Simulation summary

| Crystal | Symmetry | Case | Functional | Result |
|---|---|---|---|---|
| Tutton salt Cs2Mn(SO4)2·6H2O | - | (10-2)-oriented surface, H-terminated, with H and H beneath | r2SCAN+U | empty surface states below conduction bottom 0.12 eV; tensile surface stress averaged over directions 0.3 N/m |
| MgFeCrO4 | Imma, No. 74 | (110)-oriented surface, terminated by a half-occupied layer of Mg, with 2 O beneath, from the bulk band edges | r2SCAN+U | electron affinity 3.29 eV |